Computed values

At the optPBE-vdW level, the (110) surface of FePd2Cu in P4/mmm (7.7 Å film) shows a density of states within about 0.2 eV of the Fermi energy of 0.768 states/eV per atom and a maximum local spin moment of 3.115 μ_B.

According to r2SCAN meta-GGA, a (110) film of CrRh4 (about 13 Å thick ({210} on the underlying cubic axes), with Co for the outermost Rh) has a density of states within about 0.2 eV of the Fermi energy of 0.957 states/eV per atom, a spin polarization near EF of 20.29 % and a maximum local spin moment of 2.893 μ_B.